Calculated properties

Within rev-vdW-DF2, AuAgK2Cs2Sb2 [P-1, #2] is found to have an alloy formation enthalpy from the P21/m parent compounds CsKAgSb and CsKAuSb of -0.586 meV atom⁻¹.